With RPBE on rescaled r²SCAN geometries, we obtain for an additional B atom in a-Ta36Si14N50 (in one cell, at the most stable site, with nearby atoms Ta 2.15, Ta 2.16, Ta 2.17, Ta 2.17, Ta 2.21, Ta 2.22 Å away, without zero-point energy) (remark: not checked against measurements; the glass itself settled at a site, which makes this unsure; a most stable site has a host atom moved to another place, and a lower one may have been missed; a learned potential made the glass) a solution energy at the most stable site (per atom, from α-rhombohedral B) of -0.64 eV.
With PBEsol on rescaled r²SCAN geometries, we obtain for an additional F atom in a-W4N (in one cell, at the most stable site, with nearby atoms W 2.08, W 2.10, W 2.24 Å away, without zero-point energy) (remark: not checked against measurements; the glass itself settled at a site, which makes this unsure; a most stable site has a host atom moved to another place, and a lower one may have been missed; a learned potential made the glass) a solution energy at the most stable site (per atom, from F2 gas) of -1.82 eV.
With r²SCAN, we obtain for an extra F atom in amorphous TaC (in one cell, at the most stable site, with nearby atoms Ta 2.12, Ta 2.15, Ta 2.63 Å away, without zero-point energy) (remark: not checked against measurements; the glass itself settled at a site, which makes this unsure; a most stable site has a host atom moved to another place, and a lower one may have been missed; a learned potential made the glass) a solution energy at the most stable site (per atom, from F2 gas) of -4.63 eV.
With r²SCAN, we obtain for an extra C atom in amorphous Ti35Al15N50 (in one cell, at the most stable site, with nearby atoms Ti 2.04, Al 2.07, Ti 2.13, Ti 2.14, Ti 2.24, Ti 2.25 Å away, without zero-point energy) (remark: not checked against measurements; a most stable site has a host atom moved to another place, and a lower one may have been missed; a learned potential made the glass) a solution energy at the most stable site (per atom, from diamond) of -0.69 eV.
Calculations on an extra H atom in amorphous Ru80P20 (mean over cells, without zero-point energy) with RPBE on rescaled r²SCAN geometries (remark: the same calculation in r2SCAN missed its lab check on diffusion barriers; a learned potential made the glass) yield a solution energy at the most stable site (per atom, from H2 gas) of 0.14 eV.
With r²SCAN, we obtain for an additional B atom in a-Ti37Al27C36 (in one cell, at the most stable site, with nearby atoms C 1.53, C 1.68, Ti 2.23, Ti 2.32, Ti 2.38, Ti 2.40, Ti 2.41, Ti 2.54, Ti 2.66 Å away, without zero-point energy) (remark: not checked against measurements; a most stable site has a host atom moved to another place, and a lower one may have been missed; a learned potential made the glass) a solution energy at the most stable site (per atom, from α-rhombohedral B) of -0.86 eV.
Calculations on an additional Br atom in a-Ti35Si22N43 (in one cell, at the most stable site, with nearby atoms Ti 2.57, Ti 2.61, Ti 2.70, Ti 2.73, N 2.76, Ti 2.87, N 2.92 Å away, without zero-point energy) with PBEsol on rescaled r²SCAN geometries (remark: not checked against measurements; the glass itself settled at a site, which makes this unsure; a most stable site has a host atom moved to another place, and a lower one may have been missed; a learned potential made the glass) yield a solution energy at the most stable site (per atom, from Br2 gas) of -0.64 eV.
With PBEsol on rescaled r²SCAN geometries, we obtain for an extra B atom in amorphous W2N (in one cell, at the most stable site, with nearby atoms W 2.14, W 2.21, W 2.32, W 2.34, W 2.37, W 2.59, W 2.60 Å away, without zero-point energy) (remark: not checked against measurements; a cell of the glass isn't fully settled; a learned potential made the glass) a solution energy at the most stable site (per atom, from α-rhombohedral B) of -1.13 eV.